DFT results

2H-Te2W
functional: r2SCAN+rVV10
theoretical VBM–CBM gap: 0.97 eV
experiment: Te2W (1T', 6-layer polytype): band gap 0.06 eV (quantum spin Hall monolayer on bilayer graphene/6H-SiC, scanning tunneling spectroscopy)

monoclinic HfN6Ta3 [P2_1/m]
functional: DFT (PBEsol)
DOS within ~0.4 eV of E_F: 0.219 states/eV per atom